Task: estimate the DFT (r2SCAN) result for tetragonal Al4Mn3 in I4/mmm.
Answer: mean atomic volume 14.4 Å^3/atom